DFT results

crystal & space group & functional & shortest distance between two atoms [Å] \\
\hline
MgHf2S4 & C2/m & r2SCAN & 2.529 \\
Cu6Zn5Ge & P2/m & r2SCAN & 2.549 \\